Calculated properties

Within PET-OMAD-S (machine-learned potential), SnCaNa2O4 (C2/m, #12) (+0.8% equibiaxial strain in (010)) is found to have a volume of 12.9 Å³ per atom.